NH$_{2}$/NH-terminated amorphous Si$_{3}$N$_{4}$ (4.3 NH$_{2}$/nm², 4.3 NH/nm²), reaction nPrCOOH → C4H7O2* + H* (by O-H scission, opening one of the surface's Si-N bonds; nPrCOOH = butanoic acid), surface cell area 1.16 nm², p = 10 Pa
functional: transition-state theory on rev-vdW-DF2//r2SCAN+rVV10
remark: this method missed its lab check on sticking probabilities; its edge-sharing tetrahedra may be unusually reactive; one patch of a glass that a learned potential made; the slab has a lower form; with estimated vibrations
log10 of the rate constant from the adsorbed state in s⁻¹ at 250 °C: 9.7

non-crystalline SiO$_{2}$ with 4.1 surface OH groups per square nanometer, reaction O-H* + MoF6 → O-MoF5* + HF at a full inhibitor layer of ethanol (bound by EtOH + OH* → C2H5O* + H2O; 3.4 per nm²), surface cell area 1.45 nm², p = 10 Pa
functional: transition-state theory on rev-vdW-DF2//r2SCAN+rVV10
remark: not checked against measurements; one patch of a glass that a learned potential made; the slab has a lower form; with estimated vibrations
log10 of the rate constant from the adsorbed state in s⁻¹ at 400 °C: -0.4

clean Ru(0001), reaction CoCp(CO)2 → Co(C5H5)(CO)* + CO* (CoCp(CO)2 = dicarbonyl(cyclopentadienyl)cobalt) at a full inhibitor layer of acetylacetone (enol) (bound by Hacac → C5H7O2* + ½ H2; 2.5 per nm²), surface cell area 1.57 nm², p = 10 Pa
functional: transition-state theory on optB88-vdW//r2SCAN+rVV10
remark: not checked against measurements; from a constrained structure, not a true saddle; its electronic state is in doubt; the inhibitors move aside, over an unknown barrier; the top may be a constrained point on the way into the layer; with estimated vibrations
log10 of the rate constant from the adsorbed state in s⁻¹ at 250 °C: 3.7

bare W(110), reaction HfCp(NMe2)3 → Hf(C5H5)(NMe2)2* + NMe2* (HfCp(NMe2)3 = (cyclopentadienyl)tris(dimethylamido)hafnium) at a full inhibitor layer of benzenethiol (bound by PhSH → C6H5* + S* + ½ H2; 2.0 per nm²), 1.48 nm² cell, gas at 10 Pa
functional: transition-state theory on rev-vdW-DF2//r2SCAN+rVV10
remark: not checked against measurements; the inhibitors move aside, over an unknown barrier; with estimated vibrations
log10 of the rate constant from the adsorbed state in s⁻¹ at 250 °C: -14.4

non-crystalline Al$_{2}$O$_{3}$ with 7.2 surface OH groups per square nanometer, reaction O-H* + Ru(EtCp)2 → O-Ru(EtCp)* + EtCpH (Ru(EtCp)2 = bis(ethylcyclopentadienyl)ruthenium) at a full inhibitor layer of acetic acid (bound by AcOH + OH* → C2H3O2* + H2O; 5.4 per nm²), surface cell area 1.11 nm², p = 10 Pa
functional: transition-state theory on rev-vdW-DF2//r2SCAN+rVV10
remark: not checked against measurements; crowded by its periodic images; from a constrained structure, not a true saddle; one patch of a glass that a learned potential made; the reference layer relaxed to a lower form; the slab has a lower form; with estimated vibrations
log10 of the rate constant from the adsorbed state in s⁻¹ at 250 °C: -47.4

amorphous HfO2 with 6.7 OH per nm², reaction [C6H6N]* + HfCl4 → Cl* + [C6H6N]HfCl3 at a full inhibitor layer of aniline (bound by aniline + OH* → C6H6N* + H2O; 4.2 per nm²), less one molecule per cell,, 1.19 nm² cell, gas at 10 Pa
functional: transition-state theory on HSE06-D3(BJ)//r2SCAN+rVV10
remark: not checked against measurements; from a constrained structure, not a true saddle; one patch of a glass that a learned potential made; the products lie above the transition state; with estimated vibrations
log10 of the rate constant from the adsorbed state in s⁻¹ at 250 °C: 5.6

bare Cu(111), reaction CoCp2 → Co(C5H5)* + C5H5* (CoCp2 = bis(cyclopentadienyl)cobalt), 0.88 nm² cell, gas at 10 Pa
functional: transition-state theory on rev-vdW-DF2//r2SCAN+rVV10
remark: this method missed its lab check on sticking probabilities; a higher saddle may lie on the way; an unconfirmed saddle; with estimated vibrations
log10 of the rate constant from the adsorbed state in s⁻¹ at 250 °C: -3.3